Simulation summary

NiAs-type platinum monobismuthide by r2SCAN+rVV10 → theoretical electronic band gap 0.00 eV [measured: band gap = 0 eV (B8_1, a metal, no gap)]
Ra4CuAsS3 in P-3m1 by hybrid DFT (HSE06) → theoretical electronic band gap 1.07 eV